Simulation summary

With r2SCAN, we obtain for La2Pt2GeAs (P-6m2) an average volume per atom of 22.8 Å^3/atom.
Calculations on La2CuRhO6 (R-3) with r2SCAN yield an average volume per atom of 12.1 Å^3/atom.
Calculations on C11H21NO7 (P21) with r2SCAN+rVV10 yield an average volume per atom of 8.1 Å^3/atom.
With r2SCAN, we obtain for HfTi2Ni2Pd2As4 (Pm) an average volume per atom of 16.1 Å^3/atom.